Simulation summary

Calculations on YBiMgGeO6 (No. 4) with hybrid DFT (HSE06) yield a ΔEf of -2.29 eV atom⁻¹.